Computed values

We ran HSE06 + SOC on a GaP0.3125As0.6875/Al0.3125Ga0.6875As0.6875P0.3125 heterostructure, pseudomorphic on GaAs(110) and found that its conduction band lineup (Al0.3125Ga0.6875As0.6875P0.3125 measured from GaP0.3125As0.6875) is 0.236 eV, its valence band lineup (GaP0.3125As0.6875 measured from Al0.3125Ga0.6875As0.6875P0.3125) is 0.179 eV, its calculated band gap of GaP0.3125As0.6875 is 1.50 eV and its calculated band gap of Al0.3125Ga0.6875As0.6875P0.3125 is 1.92 eV. We ran HSE06 + SOC on a Ga0.875Al0.125P/Ga0.5Al0.5P heterostructure, pseudomorphic on Ga0.5Al0.5P(001) and found that its conduction band lineup (Ga0.5Al0.5P measured from Ga0.875Al0.125P) is -0.211 eV, its valence band lineup (Ga0.875Al0.125P measured from Ga0.5Al0.5P) is 0.231 eV, its calculated band gap of Ga0.875Al0.125P is 2.21 eV and its calculated band gap of Ga0.5Al0.5P is 2.23 eV. When InAs/In0.625Al0.375As on In0.81Al0.19As(001) is calculated with HSE06 + SOC, the conduction band lineup (In0.625Al0.375As measured from InAs) is 0.491 eV, the valence band lineup (InAs measured from In0.625Al0.375As) is 0.196 eV, the calculated band gap of InAs is 0.313 eV and the calculated band gap of In0.625Al0.375As is 0.999 eV. We ran HSE06 + SOC on an AlAs/Al0.4375In0.5625As heterostructure, pseudomorphic on AlAs0.9375Sb0.0625(001) and found that its conduction band lineup (Al0.4375In0.5625As measured from AlAs) is -0.134 eV, its valence band lineup (AlAs measured from Al0.4375In0.5625As) is -0.459 eV, its calculated band gap of AlAs is 1.95 eV and its calculated band gap of Al0.4375In0.5625As is 1.35 eV. We ran HSE06 + SOC on a GaSb/In0.6875Al0.3125As0.9375Sb0.0625 heterostructure, pseudomorphic on GaSb(001) and found that its conduction band lineup (In0.6875Al0.3125As0.9375Sb0.0625 measured from GaSb) is -0.509 eV, its valence band lineup (GaSb measured from In0.6875Al0.3125As0.9375Sb0.0625) is 0.552 eV, its calculated band gap of GaSb is 0.589 eV and its calculated band gap of In0.6875Al0.3125As0.9375Sb0.0625 is 0.632 eV. When a BaTiO3/Pb0.5Ba0.5TiO3 heterostructure, pseudomorphic on SrTiO3(001) is calculated with a dielectric-dependent hybrid + SOC (remark: this method failed a lab check: barrier for electrons), the conduction band lineup (Pb0.5Ba0.5TiO3 measured from BaTiO3) is 0.0460 eV. We ran HSE06 + SOC on a GaAs0.125P0.625Sb0.25/GaSb0.1875As0.8125 heterostructure, pseudomorphic on GaAs(110) and found that its conduction band lineup (GaSb0.1875As0.8125 measured from GaAs0.125P0.625Sb0.25) is -0.283 eV, its valence band lineup (GaAs0.125P0.625Sb0.25 measured from GaSb0.1875As0.8125) is -0.223 eV, its calculated band gap of GaAs0.125P0.625Sb0.25 is 1.55 eV and its calculated band gap of GaSb0.1875As0.8125 is 1.04 eV. When a Ga0.5Al0.5As/Ga0.75Al0.25As heterostructure, pseudomorphic on GaAs(001) is calculated with HSE06 + SOC, the conduction band lineup (Ga0.75Al0.25As measured from Ga0.5Al0.5As) is -0.189 eV, the valence band lineup (Ga0.5Al0.5As measured from Ga0.75Al0.25As) is -0.144 eV, the calculated band gap of Ga0.5Al0.5As is 1.96 eV and the calculated band gap of Ga0.75Al0.25As is 1.62 eV. When Ge/Si0.375Ge0.625 on Si0.3125Ge0.6875(001) is calculated with HSE06 + SOC, the conduction band lineup (Si0.375Ge0.625 measured from Ge) is -0.157 eV, the valence band lineup (Ge measured from Si0.375Ge0.625) is 0.363 eV, the calculated band gap of Ge is 0.699 eV and the calculated band gap of Si0.375Ge0.625 is 0.906 eV. We ran HSE06 + SOC on GaAs/In0.25Al0.25Ga0.5As0.3125P0.6875 on In0.25Al0.25Ga0.5As0.3125P0.6875(001) and found that its conduction band lineup (In0.25Al0.25Ga0.5As0.3125P0.6875 measured from GaAs) is 0.254 eV, its valence band lineup (GaAs measured from In0.25Al0.25Ga0.5As0.3125P0.6875) is 0.455 eV, its calculated band gap of GaAs is 1.34 eV and its calculated band gap of In0.25Al0.25Ga0.5As0.3125P0.6875 is 2.05 eV. We ran a dielectric-dependent hybrid + SOC on Ba0.5Sr0.5TiO3/KTaO3 on KTaO3(001) (remark: this method failed a lab check: barrier for electrons) and found that its conduction band lineup (KTaO3 measured from Ba0.5Sr0.5TiO3) is 0.127 eV. When Sr0.5Ca0.5TiO3/PbHf0.5Ti0.5O3 on AgNbO3(001) is calculated with a dielectric-dependent hybrid + SOC (remark: this method failed a lab check: barrier for electrons), the conduction band lineup (PbHf0.5Ti0.5O3 measured from Sr0.5Ca0.5TiO3) is 0.455 eV. When β-Ga2O3/β-Al0.75In0.25GaO3 on β-Al0.75In0.25GaO3(001) is calculated with a dielectric-dependent hybrid + SOC, the conduction band lineup (β-Al0.75In0.25GaO3 measured from β-Ga2O3) is 0.428 eV, the calculated band gap of β-Ga2O3 is 5.04 eV and the calculated band gap of β-Al0.75In0.25GaO3 is 5.50 eV. We ran HSE06 + SOC on a ZnO/Mg0.125Cd0.125Zn0.75O heterostructure, pseudomorphic on ZnO(10−10) and found that its conduction band lineup (Mg0.125Cd0.125Zn0.75O measured from ZnO) is -0.0949 eV, its calculated band gap of ZnO is 2.47 eV and its calculated band gap of Mg0.125Cd0.125Zn0.75O is 2.42 eV. When a Ga0.8125Al0.1875N/In0.1875Al0.4375Ga0.375N heterostructure, pseudomorphic on Ga0.8125Al0.1875N(0001) is calculated with HSE06 + SOC, the conduction band lineup (In0.1875Al0.4375Ga0.375N measured from Ga0.8125Al0.1875N) is -0.243 eV, the calculated band gap of Ga0.8125Al0.1875N is 3.60 eV and the calculated band gap of In0.1875Al0.4375Ga0.375N is 3.28 eV. When Zn0.75Mg0.25Se/Ge on Ge0.875Sn0.125(110) is calculated with HSE06 + SOC (remark: this method failed a lab check: barrier for electrons), the conduction band lineup (Ge measured from Zn0.75Mg0.25Se) is -0.325 eV.